1. CsTlHfF6 in P312: B3PW91 calculated minimum vertical band gap 7.037 eV
2. monoclinic ordered GeS$_{0.5}$Te$_{0.5}$ in No. 8: r2SCAN0 calculated minimum vertical band gap 1.440 eV
3. orthorhombic F4 Li1 Rh1 in No. 65: HSE06+D3(BJ) calculated minimum vertical band gap 3.916 eV, harmonic average of the effective mass of holes over crystal directions 3.768 mₑ
4. Ba2Ta2O7 in Imma, +1.2% shear strain between [001] and [010]: evGW0@r2SCAN calculated minimum vertical band gap 5.127 eV